| Compound | System | Theory | Remark | Desorption energy of the gas-phase product [eV] |
|---|---|---|---|---|
| Si(110) with a monolayer of H (one on each outermost Si atom) | etch step (*Si)(*SiH)2SiH + Br(g) → (*Si)(*SiH)2Si• + HBr(g) (Br• taking H), 1.25 nm² slab model | HSE06-D3(BJ)//r2SCAN+rVV10 with a ωB97M-V cluster correction | not checked against measurements | 0.16 |
| α-cristobalite SiO2(101) surface with 4.9 single silanols/nm² | etch step (*NH)2(*O)SiF + HF(g) + HF(g) → (*NH)2SiF2 + *OH + HF(g) (HF breaking the Si-O back bond, with a second HF as the proton's relay; NH in place of two of the site's O neighbours), 1.63 nm² slab model | RPBE//r2SCAN+rVV10 | not checked against measurements; a better way to the gas may need less | 0.21 |
| pristine (1-102) facet of α-Al2O3 | etch step *Al + *OH + HF(g) → *Al-F + H2O(g) (HF turning OH into H2O; once the site has reacted with 1 HF), 1.22 nm² slab model | RPBE//r2SCAN+rVV10 | not checked against measurements; a better way to the gas may need less | 1.33 |